the reaction CH3CH2I* → CH3CHI* + H* on Rh(111) precovered with 3.0 CH2CHCH2 per nm², 1.01 nm² cell
functional: rev-vdW-DF2
remark: the barrier may be too high, as the path starts above the reactants' lowest state
carbon-hydrogen distance in the activated complex (bond being broken): 1.41 Å
imaginary frequency of the transition state (magnitude, rigid slab): 730 1/cm
Bader charge on the adsorbate in the transition state (net): 0.06 e
ZPE correction to the forward barrier: -0.14 eV

a single Zn adatom on Si(100)-(2×1), with one H on each dimer atom
functional: DFT-PBEsol
remark: the same calculation in r2SCAN+rVV10 missed its lab check on metal adatoms
E_ads (vs. isolated atom, negative = bound): -0.368 eV